Pt2B in P6_3/mmc, #194, +0.75% biaxial strain in the (0001) plane; r2SCAN+SOC; density of states within about 0.2 eV of the Fermi level 0.539 states/eV per atom; energy relative to the unstrained cell 1.494 meV/atom; mean in-plane stress, positive in tension 2.497 GPa
Au3Cu in Cmmm; DFT (r2SCAN); density of states within about 0.2 eV of the Fermi level 0.284 states/eV per atom; mean Fermi velocity 11.43 10⁵ m/s; Drude plasma energy (mean over directions) 8.480 eV; resistivity times mean free path, ρλ (mean over directions) 8.950 10⁻¹⁶ Ω m²
WPt5 in P-62m, #189, at 6 GPa; DFT (PBEsol); density of states within about 0.2 eV of the Fermi level 1.057 states/eV per atom
ZrPtIn in P6_3/mmc, #194; r2SCAN+rVV10; density of states within about 0.2 eV of the Fermi level 0.427 states/eV per atom
NbRu2 in I4/mmm, #139; TASK; density of states within about 0.2 eV of the Fermi level 0.738 states/eV per atom; mean Fermi velocity 4.756 10⁵ m/s
TiCu2 in P4/nmm, #129; hybrid DFT (HSE06); density of states within about 0.2 eV of the Fermi level 0.439 states/eV per atom
Au2SnSb2 in R-3m, #166; DFT (PBEsol); density of states within about 0.2 eV of the Fermi level 0.493 states/eV per atom; shear modulus (Hill average) 19.92 GPa; Young's modulus (Hill average) 55.46 GPa; elastic constant C11 117.8 GPa; elastic constant C12 66.08 GPa; elastic constant C13 77.01 GPa
NiAgCu2 in P2/m, #10; DFT (LDA); density of states within about 0.2 eV of the Fermi level 0.510 states/eV per atom; mean Fermi velocity 4.981 10⁵ m/s
Ba2Pd2SiGe5 in Amm2, #38; HISS; density of states within about 0.2 eV of the Fermi level 0.293 states/eV per atom
In3Al2NSb4 in R3m, #160; hybrid DFT (HSE06); density of states within about 0.2 eV of the Fermi level 0.098 states/eV per atom
orthorhombic iron ditelluride, at 4.5 GPa; DFT (LDA); density of states within about 0.2 eV of the Fermi level 0.112 states/eV per atom
Sc4ZrC4 in I4/m, #87; LAK; density of states within about 0.2 eV of the Fermi level 0.678 states/eV per atom
VGe2 in I4/mmm; DFT (PBEsol); density of states within about 0.2 eV of the Fermi level 0.429 states/eV per atom; mean Fermi velocity 4.824 10⁵ m/s
NbPt2 in Immm, #71, +3% uniaxial strain along [010]; optB86b-vdW; density of states within about 0.2 eV of the Fermi level 0.554 states/eV per atom; mean Fermi velocity 6.211 10⁵ m/s; energy relative to the unstrained cell 9.681 meV/atom; uniaxial stress, positive in tension 6.681 GPa
Hf2AlC in R-3m, on the lattice of Hf2GaC; SCAN+rVV10; density of states within about 0.2 eV of the Fermi level 0.254 states/eV per atom; mean Fermi velocity 6.518 10⁵ m/s
NbRuNiAl in I-4m2, #119, at 8 GPa; DFT (r2SCAN); density of states within about 0.2 eV of the Fermi level 0.559 states/eV per atom; mean Fermi velocity 2.496 10⁵ m/s
In5Al in C2/m, on the lattice of In5Sn; HSE12s; density of states within about 0.2 eV of the Fermi level 0.455 states/eV per atom
Ti4CN3 in I4/mmm, #139; r2SCAN+rVV10+SOC; density of states within about 0.2 eV of the Fermi level 0.320 states/eV per atom
Co3NiMn4 in Im-3m; DFT (LDA); density of states within about 0.2 eV of the Fermi level 1.218 states/eV per atom; spin polarisation near the Fermi level 37.68 %; largest spin moment on one atom 2.678 μB
Sn2SiC in P3m1, #156, +1% uniaxial strain along [0001]; DFT (LDA); density of states within about 0.2 eV of the Fermi level 0.199 states/eV per atom; mean Fermi velocity 3.695 10⁵ m/s
VRuNi in P-6m2; DFT (LDA); density of states within about 0.2 eV of the Fermi level 0.982 states/eV per atom; mean Fermi velocity 2.908 10⁵ m/s
Ag5Al in P4/mmm; DFT (PBEsol); density of states within about 0.2 eV of the Fermi level 0.287 states/eV per atom
ScHfSnN in P6_3mc, #186; hybrid DFT (HSE06); density of states within about 0.2 eV of the Fermi level 0.316 states/eV per atom
SrMg2ZnGa in I4mm; DFT (r2SCAN); density of states within about 0.2 eV of the Fermi level 0.616 states/eV per atom; Drude plasma energy (mean over directions) 5.395 eV; Drude plasma energy (in the basal plane) 4.841 eV; Drude plasma energy (along c) 6.359 eV; resistivity times mean free path, ρλ (mean over directions) 12.10 10⁻¹⁶ Ω m²; resistivity times mean free path, ρλ (in the basal plane) 12.93 10⁻¹⁶ Ω m²
Ta2CTe2 in R-3m, on the lattice of Ta2CSe2; DFT (LDA); density of states within about 0.2 eV of the Fermi level 0.197 states/eV per atom
SrPt2ZnIn in I-4m2, #119; hybrid DFT (HSE06); density of states within about 0.2 eV of the Fermi level 0.341 states/eV per atom
LaCoAs in I4_1md, #109; DFT (r2SCAN); density of states within about 0.2 eV of the Fermi level 0.192 states/eV per atom; spin polarisation near the Fermi level -5.74 %; largest spin moment on one atom 1.501 μB
HfNbNi in Ima2, #46; vdW-DF3-opt2; density of states within about 0.2 eV of the Fermi level 1.002 states/eV per atom
Zr3InB in Pm-3m, #221; WC; density of states within about 0.2 eV of the Fermi level 0.607 states/eV per atom
AuO in P4_2/mmc, #131; hybrid DFT (HSE06); density of states within about 0.2 eV of the Fermi level 0.252 states/eV per atom; mean Fermi velocity 5.662 10⁵ m/s
LaScPt2Ga2 in P-3m1, #164; r2SCAN+rVV10; density of states within about 0.2 eV of the Fermi level 0.585 states/eV per atom
Sc3ZnGa3Ge2 in P-62m; DFT (PBEsol); density of states within about 0.2 eV of the Fermi level 0.449 states/eV per atom; shear modulus (Hill average) 46.47 GPa; Young's modulus (Hill average) 119.2 GPa; elastic constant C11 150.2 GPa; elastic constant C12 66.91 GPa; elastic constant C13 57.54 GPa